r2SCAN+SOC gives a tetragonal Hf2RuSi2(1 0 0) slab (space group P4/mbm, tetragonal) (thickness t = 9.4 Å) an E_vac − E_F of 4.16 eV. r2SCAN+rVV10 gives a tetragonal NiCu3(1 1 0) slab (space group P4/mmm, tetragonal) (thickness t = 8.8 Å) an E_vac − E_F of 4.81 eV. EV93 gives the (100) surface of Nb6WRh (space group I4/mmm) (11.4 Å film) an E_vac − E_F of 3.83 eV. SG4 gives a monoclinic LaAg5Zn7(1 0 0) slab (space group C2, monoclinic) (thickness t = 13.7 Å) an E_vac − E_F of 4.02 eV. GGA-PBEsol gives a tetragonal RhPt4Al5(1 1 0) slab (space group P4/m, tetragonal) (thickness t = 19.1 Å) an E_vac − E_F of 4.53 eV. r²SCAN gives the (010) surface of Ba2IrPdIn4 (space group Amm2) (11.3 Å film) an E_vac − E_F of 3.42 eV. v2-sregTM predicts that the (010) surface of NiCu5Al6 (space group Cmmm) (12.3 Å film) (remark: doubtful: the k-mesh, or the interpolation on it, may be too coarse) has an E_vac − E_F of 4.63 eV. r²SCAN predicts that a trigonal CrMoCN(11-20) slab (space group P-3m1, trigonal) (thickness t = 5.5 Å) (remark: doubtful) has an E_vac − E_F of 4.21 eV. HSE gives a tetragonal AgCu7(1 0 0) slab (space group I4/mmm, tetragonal) (thickness t = 3.7 Å) an E_vac − E_F of 4.41 eV. HSE predicts that a tetragonal TaCo2Ni(1 0 0) slab (space group I-4m2, tetragonal) (thickness t = 7.2 Å) (remark: doubtful: the cells may be in different spin or electronic states, so their differences needn't come from the stated change) has an E_vac − E_F of 4.41 eV. r2SCAN+rVV10 gives a hexagonal Sc2Co3Ga(10-10) slab (space group P63/mmc, hexagonal) (thickness t = 8.6 Å) an E_vac − E_F of 3.63 eV. HSE predicts that the (100) surface of BaIr2In5 (space group Immm) (6.5 Å film) has an E_vac − E_F of 3.74 eV. r2SCAN+D3(BJ)+SOC predicts that an orthorhombic HfGe(1 1 0) slab (space group Cmcm, orthorhombic) (thickness t = 10.4 Å) has an E_vac − E_F of 3.20 eV. Measurements on Mo2N (phase not stated) find a work function of 5.33 eV. r²SCAN predicts that an orthorhombic dimolybdenum nitride(1 0 0) slab (space group Pmmn, orthorhombic) (thickness t = 7.2 Å) has an E_vac − E_F of 3.97 eV. DFT-LDA gives a rhombohedral dibarium nitride(11-20) slab (space group R-3m, rhombohedral) (thickness t = 3.9 Å) an E_vac − E_F of 1.98 eV. HSE gives an orthorhombic Au2Ag(1 0 0) slab (space group Pnma, orthorhombic) (thickness t = 11.6 Å) (remark: doubtful: the k-mesh, or the interpolation on it, may be too coarse) an E_vac − E_F of 4.54 eV. r²SCAN gives a trigonal Nb3W2Mo4(10-10) slab (space group P-3m1, trigonal) (thickness t = 7.8 Å) an E_vac − E_F of 3.96 eV. r²SCAN predicts that a rhombohedral Ti2CuAl4(11-20) slab (space group R3m, rhombohedral) (thickness t = 7.0 Å) has an E_vac − E_F of 3.82 eV. GGA-PBEsol gives the (100) surface of IrIn3 (space group Pnma) (11.2 Å film) an E_vac − E_F of 4.37 eV. DFT-LDA predicts that a tetragonal CaIr2SiGe(1 0 0) slab (space group P4/nmm, tetragonal) (thickness t = 6.2 Å) has an E_vac − E_F of 4.40 eV. GGA-PBEsol predicts that a tetragonal Mg2ZrRh(1 0 0) slab (space group I4/mmm, tetragonal) (thickness t = 6.4 Å) has an E_vac − E_F of 3.73 eV. BEEF-vdW gives a hexagonal Co5Ni(10-10) slab (space group P-62m, hexagonal) (thickness t = 14.8 Å) an E_vac − E_F of 4.57 eV. optB88-vdW gives a tetragonal RhPt2Al3(1 1 0) slab (space group P4/mmm, tetragonal) (thickness t = 4.1 Å) an E_vac − E_F of 4.83 eV. r²SCAN predicts that a tetragonal ZrNb2N(1 0 1) slab (space group P4/nmm, tetragonal) (thickness t = 9.4 Å) has an E_vac − E_F of 3.75 eV. HSE predicts that a monoclinic PtPdIn(0 1 0) slab (space group C2/m, monoclinic) (thickness t = 4.1 Å) has an E_vac − E_F of 4.50 eV. rMS-RPBEl gives a hexagonal NbRu3(0001) slab (space group P63/mmc, hexagonal) (thickness t = 4.3 Å) an E_vac − E_F of 4.49 eV. GGA-PBEsol predicts that a (100) film of La3Pd (about 7 Å thick, with Y for the outermost La) has an E_vac − E_F of 3.07 eV. HSE12 gives a hexagonal Ir2B3(10-10) slab (space group P63/mmc, hexagonal) (thickness t = 10.7 Å) an E_vac − E_F of 5.30 eV. HSE12s predicts that a monoclinic Zr3W3N4(1 0 0) slab (space group C2, monoclinic) (thickness t = 15.7 Å) has an E_vac − E_F of 3.21 eV. HSE predicts that a (001)-oriented slab of BaY3Ru (thickness ≈ 13 Å, indices referred to the ordered cell) has an E_vac − E_F of 2.77 eV. HSE predicts that a hexagonal ScVB4(11-20) slab (space group P6/mmm, hexagonal) (thickness t = 9.1 Å) has an E_vac − E_F of 4.62 eV. HSE gives a (100)-oriented slab of K2PdS2 (~9 Å thick, outermost K replaced by Rb) (remark: doubtful: this k-mesh is coarse for a metal) an E_vac − E_F of 2.26 eV.